Calculated properties

| compound | symmetry | case | method | remark | result |
|---|---|---|---|---|---|
| NaLaAg2Zn2 | Cm | -1.6% uniaxial strain along [010] | GGA-PBEsol | - | longest La bond length in the first coordination shell 3.769 Å; mean transverse normal strain 0.589 % |
| NaLaZr2O6 | Pmm2 | at 3 GPa | GGA-PBE | - | longest La bond length in the first coordination shell 2.747 Å; ΔV/V -2.274 % |
| orthorhombic SrLaCuO₄ | Cmmm | biaxial ε_∥ = -2.4%, (001) plane | r²SCAN | - | longest La bond length in the first coordination shell 2.778 Å; ε_zz (z normal to the (001) plane) 2.296 % |
| LaScBr4Cl2 | Pm | -1.5% uniaxial strain along [001] | r²SCAN | doubtful: the cell may not be fully relaxed | longest La bond length in the first coordination shell 3.470 Å; mean transverse normal strain -0.718 % |
| monoclinic LaY₃Pt₄Bi₄ | Cm | biaxial ε_∥ = -1.2%, (001) plane | GGA-PBEsol | - | longest La bond length in the first coordination shell 2.970 Å; ε_zz (z normal to the (001) plane) 1.074 % |
| monoclinic La₂YLuO₆ | Pm | uniaxial strain ∥ [001]: -3% | GGA-PBE | - | longest La bond length in the first coordination shell 2.811 Å; mean transverse normal strain 2.056 % |
| LaBN2 | P-1 | +1.5% biaxial strain in the (010) plane | GGA-PBEsol | - | longest La bond length in the first coordination shell 3.027 Å; ε_zz (z normal to the (010) plane) -1.269 % |
| monoclinic lanthanum lutetium oxide | C2/m | uniaxial strain ∥ [100]: -1% | r²SCAN | - | longest La bond length in the first coordination shell 2.662 Å; mean transverse normal strain 0.394 % |
| monoclinic LaYTaNbO₈ | P2 | biaxial ε_∥ = +0.75%, (001) plane | GGA-PBEsol | - | longest La bond length in the first coordination shell 2.597 Å; ε_zz (z normal to the (001) plane) -0.568 % |
| orthorhombic La₂Ni₂Ga₃Al | Amm2 | - | GGA-PBEsol | - | longest La bond length in the first coordination shell 3.400 Å |
| orthorhombic La₃Sn₄ | Cmcm | uniaxial strain ∥ [010]: -2.25% | GGA-PBE | - | longest La bond length in the first coordination shell 3.534 Å; mean transverse normal strain 0.665 % |
| monoclinic La₄B₂N₅ | C2/m | uniaxial strain ∥ [100]: -1.6% | GGA-PBEsol | - | longest La bond length in the first coordination shell 2.955 Å; mean transverse normal strain 0.453 % |